First-principles data

Fe3GaBi (R-3m), +1.6% biaxial strain in the (0001) plane by PBE → density of states within about 0.2 eV of the Fermi level 0.626 states/eV per atom, spin polarisation near the Fermi level -6.32 %, largest spin moment on one atom 2.271 μB, energy relative to the unstrained cell 4.057 meV/atom, mean in-plane stress, positive in tension 2.714 GPa
AgAsO2 (P4mm) by r²SCAN (remark: doubtful) → density of states within about 0.2 eV of the Fermi level 0.052 states/eV per atom
ThAu (Cmcm) by AM05 → density of states within about 0.2 eV of the Fermi level 1.033 states/eV per atom, mean Fermi velocity 3.324 10⁵ m/s
orthorhombic TiNbGe2 (Cmmm), external pressure of 5 GPa by r²SCAN → density of states within about 0.2 eV of the Fermi level 0.459 states/eV per atom, mean Fermi velocity 4.496 10⁵ m/s
trigonal HfNbN2 (P3m1), lattice fixed to that of TaNbN2 by PBE → density of states within about 0.2 eV of the Fermi level 0.722 states/eV per atom, mean Fermi velocity 2.968 10⁵ m/s
PdNi2 (P63/mmc) by TPSS → density of states within about 0.2 eV of the Fermi level 1.799 states/eV per atom, spin polarisation near the Fermi level -78.58 %, largest spin moment on one atom 0.834 μB
FeB-type hafnium monosilicide, uniaxial [100] strain of -0.5% by PBE → density of states within about 0.2 eV of the Fermi level 0.221 states/eV per atom, energy relative to the unstrained cell 0.240 meV/atom, uniaxial stress, positive in tension -0.910 GPa
tetragonal Pb2ZrTaO6 (P4/mmm) by LDA → density of states within about 0.2 eV of the Fermi level 0.445 states/eV per atom
trigonal HfPd2Te4Se2 (P3m1), under biaxial strain of +1.6% in the (0001) plane by PBE+D3(BJ) → density of states within about 0.2 eV of the Fermi level 0.477 states/eV per atom, energy relative to the unstrained cell 4.201 meV/atom, mean in-plane stress, positive in tension 1.689 GPa
TaW3Ag (Cm), -1% uniaxial strain along [001] by r²SCAN+rVV10 (remark: doubtful: the average over energy may be far from the value at the Fermi level itself, and can even change the other way) → density of states within about 0.2 eV of the Fermi level 0.621 states/eV per atom
cubic Ag (silver) (Fm-3m) by PBE → density of states within about 0.2 eV of the Fermi level 0.275 states/eV per atom, mean Fermi velocity 13.92 10⁵ m/s, shear modulus (Hill average) 27.20 GPa, Young's modulus (Hill average) 74.23 GPa, elastic constant C11 110.8 GPa, elastic constant C12 81.52 GPa [experimental value: shear modulus 30.3 GPa (fcc), Young's modulus 83 GPa (fcc), C11 124 GPa (single crystal, 300 K), C12 93 GPa (cubic, single crystal, 298 K, adiabatic)]
trigonal TaSnPtS6 (P3m1), external pressure of 1 GPa by LDA → density of states within about 0.2 eV of the Fermi level 0.230 states/eV per atom